Simulation summary

When an added Ru atom in a-LaAlO3 (charge state +4, EF at midgap, averaged over the lowest-energy site of each cell) is calculated with PBEsol on r2SCAN geometries (remark: not checked against measurements; a learned potential made the glass), the solution energy with bulk ruthenium as the reference state is 4.46 eV and the E_sol (ref. free Ru atom) is -3.31 eV.
We ran r2SCAN meta-GGA on an O atom (bonded to 3 In; 3.52 Å from the defect) at an O vacancy (charge 0; the missing O was bonded to 3 In; nearest metals In at 1.5 Å, In at 1.9 Å, In at 2.9 Å, In at 3.5 Å and In at 3.7 Å) in amorphous phase of In-Ga-Zn-O with 4:1:1 cation stoichiometry (remark: such values missed their lab check; a learned potential made the glass; the structure isn't a minimum in HSE06) and found that its ¹⁷O quadrupole coupling constant (C_Q) is 5.58 MHz and its electric-field-gradient (EFG) asymmetry η is 0.15.
We ran HSE06 hybrid DFT on Li incorporated on the Al sublattice (Li_Al) in corundum (Al2O3) (net charge -2 e) and found that its Li–O distance to the 3 nearest O neighbors is 1.91 angstrom, its spring constant along the Li–O axis for each of the 3 nearest O atoms is 2.1 eV/Å², its distance from Li to each of its 4th through 6th closest O neighbors is 2.17 angstrom and its Li–O stretching force constant for the 4th to 6th nearest O atoms is -0.7 eV/Å².
When GaCl3 adsorbed on amorphous SiO2 surface bearing 4.1 OH groups per nm² (in-plane cell area 1.45 nm², pressure of the gas 10 Pa) is calculated with transition-state theory on ωB97M-V//r2SCAN+rVV10 (remark: not checked against measurements; one patch of a glass that a learned potential made; the slab has a lower form), the log10 θ_mol,eq (fractional, non-reactive) at 250 °C is -0.9.
We ran PBEsol on r2SCAN geometries on Zr-site Ru in amorphous Ru50Zr50 (mean of the per-site values) (remark: not checked against measurements; a learned potential made the glass; only 1 site gave a value) and found that its substitution energy relative to bulk Ru and bulk Zr is 1.91 eV.
When the reaction SiCl2I2* → SiCl2I* + I* on Si-terminated NiSi2(111) is calculated with harmonic transition-state theory on RPBE//rev-vdW-DF2, the lg(k_rev/s⁻¹) at 300 °C, site-normalised, unit coverages is -2.0 and the log10 of the fraction of gas-phase collisions with the surface that lead to reaction at 300 °C is -13.0.
When Si on P's site in zinc-blende GaP in F-43m (charge -1, no free-carrier scattering, 1e20 defects/cm³) is calculated with PBEsol (partly with r2SCAN force constants) + T-matrix and Boltzmann transport (remark: the same calculation in r2SCAN missed its lab check on dopants that give free carriers; the defect's scattering is probably a little low), the κ_lat at 300 K with boundary scattering (L = 20 nm) is 7.53 W m-1 K-1, the κ_lat at 300 K with boundary scattering (L = 100 nm) is 19.0 W m-1 K-1 and the κ_lat at 300 K with boundary scattering (L = 1000 nm) is 46.3 W m-1 K-1.
When gaseous CH3Br (name: bromomethane) is calculated with binary-encounter-Bethe (BEB) theory on Hartree-Fock orbitals with an ωB97M-V threshold (remark: not checked against measurements), the maximum total EI cross section is 7.28 Å² and the energy of the electron-impact ionisation cross-section maximum is 65 eV.
We ran r2SCAN+rVV10 on monoclinic (P21/c) Hf0.5Zr0.5O2 with Y on 6.25% of the cation sites and compensating vacancies on 1.56% of the O sites (clamped to the polar phase's (001) plane at -3% biaxial strain, in its own lowest orientation, one quasi-random Hf15Zr15Y2O63 cell) and found that its effective coordination number of oxygen is 3.3 and its average bond length of O is 2.108 angstrom.
When In incorporated on the Hf sublattice paired with a vacancy on the O sublattice (In_Hf–V_O) in monoclinic HfO2 (charge -2, spin 1/2, on the O site with 3 Hf at a mean 2.08 Å, about C1 symmetry, nucleus: In with 3 O at 2.17 to 2.36 Å, part of the defect, 3.06 Å from the atom with the most spin) is calculated with DD-PBE0 on HSE06 geometries (remark: the isotropic part lacks core polarization), the ¹¹⁵In isotropic hyperfine constant is -307 MHz and the ¹¹⁵In anisotropic HF coupling A_aniso (A∥ = A_iso + 2A_aniso) is 16.6 MHz.
When CHCHC(O)CHCC(ads) on Rh(211) is calculated with rev-vdW-DF2, the shortest adsorbate-to-substrate C–Rh bond distance is 1.94 angstrom, the shortest adsorbate-to-substrate O–Rh bond distance is 2.12 angstrom, the maximum C–C bond distance in the adsorbate is 1.47 angstrom and the r(C–O) within the adsorbate is 1.30 angstrom.
We ran r2SCAN+rVV10 on an O atom (in C10H14CuO4; bonded to C, and to 2 Mo of the surface; O-C 1.32 Å, O-surface Mo 2.17 to 2.22 Å) of the adsorbed product of the step Cu(acac)2 → Cu(acac)* + acac* on bare Mo(110) (coverage 0.89 per nm²) (remark: the product may have lower forms) and found that its vertical distance above the highest heavy atom of the adsorbate-free surface is 1.8 angstrom.
We ran PBEsol ΔSCF on r2SCAN+rVV10 geometries on a surface Ga atom (bonded to O and 3 As; 1.4 Å below the surface's top heavy atom; one of 6 alike) of OH/H-terminated GaAs(110) (one OH on each top-layer Ga, one H on each top-layer As) (remark: its lab check passed, but had no case like this; the surface is metastable, as it has a lower form) and found that its binding energy offset of the gallium 2p3/2 photoemission peak from the substrate's own peak is 0.03 eV.
We ran LAK on r2SCAN geometries on an In atom (neighbours O at 2.07, 2.08, 2.16 and 2.18 Å; nearest metal In at 3.15 Å; 1.9 Å from the defect) at an O vacancy (charge +1; the missing O was bonded to 2 In and 1 Ga; nearest metals In at 1.9 Å, In at 2.0 Å, Ga at 2.1 Å, Ga at 2.9 Å and In at 3.5 Å) in amorphous InGaZnO4 with a low mass density of 5.24 g cm⁻³ (remark: not checked against measurements; a learned potential made the glass; the isotropic part lacks core polarization; this form is never the stable one in HSE06) and found that its Fermi contact term for ¹¹⁵In is 998 MHz, its ¹¹⁵In hyperfine coupling tensor principal component (smallest in magnitude) is 935 MHz, its principal value of A(¹¹⁵In) with the second-largest magnitude is 942 MHz and its ¹¹⁵In hyperfine interaction along the principal axis of strongest coupling is 1118 MHz.
We ran r2SCAN+rVV10 on HfO2:Ce (Pca2₁, Ce on 6.25% of cation sites) (-1% biaxially strained (111) film, disorder represented by a single Hf30Ce2O64 SQS, concerted polarization flip via Pbcm as the oxygens pass between cations from one side of their plane to the other) and found that its transition-state volume per cation is 32.68 Å³ and its calculated band gap (at the transition state) is 2.34 eV.
When the gas-phase dissociative electron attachment e⁻ + NEtMe → NEt⁻ + CH3 (parent molecule: ethylmethylaminyl radical) is calculated with ωB97M-V//ωB97X-D3(BJ) (remark: not checked against measurements), the thermochemical onset at 0 K is 2.93 eV.
When an O atom (bonded to 2 In and 1 Ga; 3.67 Å from the defect) at interstitial H (charge +1; as a hydroxyl; nearest metals Ga at 2.4 Å, In at 2.4 Å, Ga at 2.6 Å, Ga at 2.6 Å and In at 2.8 Å) in amorphous In-Ga oxide (In:Ga = 2:1) is calculated with HSE06 on r2SCAN geometries (remark: such values missed their lab check; a learned potential made the glass; includes a lasting rearrangement of the glass), the ¹⁷O quadrupole coupling constant (C_Q) is 5.83 MHz.
When an O atom (neighbours Zn at 1.88 Å (which has 4 O), In at 2.12 Å (6 O), In at 2.17 Å (6 O), In at 2.60 Å (5 O); 2.65 Å from the defect) at interstitial H (charge -1; as H on metal; nearest metals In at 1.9 Å, In at 1.9 Å, Zn at 3.5 Å, Zn at 3.5 Å and In at 3.6 Å) in amorphous In-Ga-Zn oxide (In:Ga:Zn = 4:2:3) is calculated with LAK on r2SCAN geometries (remark: such values missed their lab check; a learned potential made the glass; usually not the lowest form at this charge; includes a lasting rearrangement of the glass), the ¹⁷O quadrupole coupling constant (C_Q) is -1.94 MHz and the electric-field-gradient (EFG) asymmetry η is 0.49.
We ran LAK on r2SCAN geometries on R3m-phase InGaZnO4 doped on the In site at Lu/(Lu + In) = 25 at.% (3.1×10²¹ Lu atoms/cm³) (Ga/Zn layer-ordered crystal, periodic neutral dopants, pristine r2SCAN cell, no SOC) (remark: not checked against measurements) and found that its CB velocity ratio (doped/undoped, corrected for zone folding, at the EF expected for 1 e⁻ per dopant) is 0.99, its spectral weight of the unfolded conduction band at the hypothetical EF for n = N_dopant is 95 %, its Lu-projected weight of the conduction band at the EF expected for one electron per dopant is 1.9 % and its CB weight on replaced host atom (undoped, at EF for n = N_dopant) is 5.9 %.
We ran r2SCAN meta-GGA on B incorporated on the Sn sublattice (B_Sn) in rutile SnO2 and found that its unpaired-electron count n_unp at a net charge of +3 is 0.0, its unpaired-electron count n_unp at a net charge of +2 is 1, its unpaired-electron count n_unp at a net charge of 0 is 1, its unpaired-electron count n_unp at a net charge of -1 is 0.0 and its on-site magnetic moment of B in the +2 charge state, integrated over the PAW sphere is -0.01 Bohr magnetons.
We ran LAK ΔSCF on r2SCAN geometries on an O atom (bonded to 1 Ti at 1.92 Å and 3 Hf at 2.19 to 2.43 Å; bonded to the added Ti; 4.2 Å into the monoclinic HfO2(010) from the electrode's outer plane) at Ti on Hf's site (3.2 Å into the monoclinic HfO2(010) from the electrode's outer plane) in a stack of TiN(001)/m-HfO2(010)/TiN(001) stack with 3.7 extra O atoms per nm² (remark: atoms' shifts narrowly missed their lab check; one small model of the interface; the oxide's binding energies are probably too high) and found that its BE(O 1s) from the Fermi level after calibration against a single measured line is 531.20 eV.
We ran DFT-LDA on the tetragonal (P42/nmc) phase of ZrO2 doped with Sc on 6.25% of cation sites, with 1.56% of the O sites vacant for charge compensation (zero external stress, random alloy modelled by one Zr30Sc2O63 SQS) (remark: the same calculation in r2SCAN+rVV10 missed its lab check) and found that its energy relative to the polar o-phase (Pca2_1) is -8.9 meV per formula unit.
When gaseous TaCl4(dmae) (dmae: 2-dimethylaminoethoxo) is calculated with PBE0-D3(BJ), the shortest Ta–Cl bond distance between the central atom and a ligand is 2.278 angstrom, the longest center-to-ligand Ta-Cl distance is 2.355 angstrom, the Ta-O bond length (central atom to ligand) is 1.870 angstrom, the Ta-N bond length (central atom to ligand) is 2.471 angstrom, the central Ta atomic charge from intrinsic atomic orbitals is 1.43 e and the q_Bader(Ta), central atom is 2.73 e.
We ran RPBE at r2SCAN's lattice on a F interstitial defect paired with an O interstitial defect (F_i–O_i) in Si (charge +1, C1 but nearly Cs symmetry, local vibrational mode: the 2nd highest of 3) and found that its vibrational wavenumber in the harmonic approximation using a cell with 64 sites and a single k point is 696 cm-1.